* GdLuO3 [Pnma]: PBEsol+SOC magnetic moment 1.39 μB/atom